With rev-vdW-DF2, we obtain for CH3 adsorbed on Ru(0001) precovered with 11.8 O per nm² (1.02 nm² cell) (remark: this method missed its lab check on clean surfaces) an energy of adsorption (negative = exothermic) of -1.60 eV and an adsorption energy penalty vs. the clean surface (positive = weaker binding) of 0.88 eV. With r2SCAN+rVV10//rev-vdW-DF2, we obtain for Rh(acac)3 on Rh(211) precovered with 4.5 × 10¹⁴ Si atoms/cm² (1.78 nm² cell, acac: acetylacetonate) (remark: the same calculation in rev-vdW-DF2 missed its lab check on clean surfaces; the slab's lower magnetic state isn't used) an energy of adsorption (negative = exothermic) of -3.74 eV and an adsorption energy penalty vs. the clean surface (positive = weaker binding) of -0.25 eV. With r2SCAN+rVV10//rev-vdW-DF2, we obtain for CH3 adsorbed on Mo(321) precovered with 1.8 acac per nm² (1.67 nm² cell, acac: acetylacetonate) (remark: the same calculation in rev-vdW-DF2 missed its lab check on clean surfaces; the layer has a lower arrangement that the search missed) an energy of adsorption (negative = exothermic) of -2.80 eV. Calculations on CH3CH2I on the (111) face of iridium precovered by N,N′-dimethylacetamidinate at 2.5 per nm² (1.61 nm² cell, Me-amd: N,N'-dimethylacetamidinate) with optB88-vdW//rev-vdW-DF2 (remark: the same calculation in rev-vdW-DF2 missed its lab check on clean surfaces) yield an energy of adsorption (negative = exothermic) of -0.80 eV. Calculations on SiMe3(NHSiMe3) adsorbed on GaN(0001), with OH on three in four of the top Ga atoms and H2O on the rest (intact molecule, surface coverage 0.95 nm^-2) with ωB97M-V//r2SCAN+rVV10 (remark: not checked against measurements; the slab has an unscreened polarization field; the surface is metastable, as it has a lower form) yield an adsorption energy, defined as E(adsorbate/surface) − E(surface) − E(free adsorbate) of -0.66 eV.